{"compound": "Ga8Te3Se5", "space_group": "Cm, #8", "method": "PET-OMAD-S+D3(BJ) (machine-learned potential)", "formation energy [eV per atom]": -0.40}